## CaTiO3-based perovskite alloy with 2 Na on the Ca sublattice and 2 Ta on the Ti sublattice per 8 formula units, one quasi-random cell, stress-free, space group P1, pseudocubic axes a ≤ b ≤ c
PBEsol on r²SCAN+rVV10 geometries results
remark: not checked against measurements
average BEC of Na along a: 1.12 e
avg. Na Born effective charge (BEC, bb component): 1.12 e
avg. Na Born effective charge (BEC, cc component): 1.08 e
average BEC of Ca along a: 2.40 e
avg. Ca Born effective charge (BEC, bb component): 2.41 e
avg. Ca Born effective charge (BEC, cc component): 2.49 e